Simulation summary

Al₄Li₅ (C2/m), Zn_Al (next to 3 Al and 11 Li), 1 in 32 by PBE → substitution energy -0.13 eV
TiZrHf₂O₈ (P4̄2m), Ta_Zr, 1 in 4 by SevenNet-0 (machine-learned potential) → substitution energy 1.74 eV
HgCdSTe (R3m), Al_Cd, 1 in 7 by MACE-MPA-0 (machine-learned potential) → substitution energy -0.60 eV
Hf3Se5S, Te substituting for S in a sheet, 1 in 4 by r²SCAN → substitution energy 1.30 eV
TiHfSe4 (P-3m1), Al substituting for Hf, 1 in 4 by LDA (remark: doubtful: it includes the strain energy of another functional's geometry) → substitution energy 2.35 eV
Al₈Se₅S₃ (Pm), Ge_Al (site 7 of 8), 1 in 16 by MACE-MPA-0 (machine-learned potential) (remark: doubtful: it includes the strain energy of another functional's geometry) → substitution energy 1.16 eV
stannite SnZnCu₂S₄, Al_Sn, 1 in 4 by PBEsol → substitution energy -1.56 eV
Ni₃PdSi₄ (Pm), Fe_Ni (site 3 of 3), 1 in 12 by r²SCAN (remark: doubtful: it includes the strain energy of another functional's geometry) → substitution energy 0.61 eV
ReMo₃S₈ (Pmm2), Cl_S (site 4 of 4), 1 in 16 by PBE+D3(BJ) → substitution energy 1.14 eV
InTe (P6₃/mmc), As_Te, 1 in 16 by PBE+D3(BJ) (remark: doubtful) → substitution energy 0.84 eV
Cu₃SSe₂ (Cmcm), Cl_Se, 1 in 12 by r²SCAN (remark: doubtful: it includes the strain energy of another functional's geometry) → substitution energy 0.13 eV
ZnBeO₂ (P3m1), B_Be, 1 in 9 by PBE → substitution energy 2.78 eV
rutile-type IrO₂, P_O, 1 in 16 by PBE (remark: doubtful) → substitution energy 2.13 eV
GaInSbAs (R3m), Cd_In, 1 in 7 by r²SCAN (remark: doubtful) → substitution energy 0.50 eV
Ga₅InAs₆ (P3m1), Zn_Ga (site 2 of 5), 1 in 20 by r²SCAN → substitution energy 0.61 eV
Pt₄Te₇S (P3), Se_Te (site 2 of 3), 1 in 21 by r2SCAN+D3(BJ) → substitution energy 0.12 eV
MoSeTe (P-6m2), Bi substituting for Te, 1 in 8 by LDA (remark: doubtful: it includes the strain energy of another functional's geometry) → substitution energy 1.29 eV
SnGe₃ (R3m), B_Ge (next to 1 Ge and 3 Sn), 1 in 21 by PBE+D3(BJ) (remark: doubtful: it includes the strain energy of another functional's geometry) → substitution energy 0.80 eV
WSnTe₄ (P6̄m2), Bi_Sn, 1 in 4 by rev-vdW-DF2 → substitution energy 0.21 eV
K2PtS2 (C2/m), Ga substituting for Pt, 1 in 7 by PBE (remark: doubtful: it includes the strain energy of another functional's geometry) → substitution energy 1.09 eV
AlN, Si_Al in a sheet, 1 in 16 by PBE (remark: doubtful: it includes the strain energy of another functional's geometry) → substitution energy 1.50 eV
chalcopyrite AgInSe2 (I-42d), Zn substituting for Ag, 1 in 8 by PBE → substitution energy -0.23 eV
Ru₂YSi₂ (I4/mmm), Sb_Si, 1 in 10 by SevenNet-0 (machine-learned potential) → substitution energy 1.12 eV
Au (Im3̄m), Mg_Au, 1 in 32 by r²SCAN (remark: doubtful: it includes the strain energy of another functional's geometry) → substitution energy -1.41 eV
Al₂InScN₄ (Pm), Ge_N (next to 3 Al and 1 In), 1 in 16 by optB88-vdW (remark: doubtful: it includes the strain energy of another functional's geometry) → substitution energy 4.91 eV
ZnMgO₂ (P3m1), Ga_Zn (site 2 of 2), 1 in 8 by r²SCAN → substitution energy 0.37 eV
Ge₅SiN₈ (R3̄m), Ga_Ge (4-fold site), 1 in 10 by PET-OMat-S (machine-learned potential) → substitution energy 0.40 eV
WSSe (P3̄m1), P_S, 1 in 8 by MACE-MPA-0 (machine-learned potential) (remark: doubtful: it includes the strain energy of another functional's geometry) → substitution energy 1.49 eV
Cs2CdSe2O6 (R-3m), Al substituting for Cd, 1 in 4 by PBEsol → substitution energy -1.53 eV
Mg₂GeSiN₄ (Pc), C_N (site 1 of 4), 1 in 16 by PBE+D3 (remark: doubtful: it includes the strain energy of another functional's geometry) → substitution energy 4.15 eV
GeSb₂Se₂Te₂ (R3m), Cd_Sb (next to 6 Se), 1 in 8 by PET-OMat-S (machine-learned potential) (remark: doubtful: it includes the strain energy of another functional's geometry) → substitution energy -0.61 eV
AlGa₃O₆ (R3), Ge_Ga (site 1 of 3), 1 in 12 by PBE → substitution energy 2.54 eV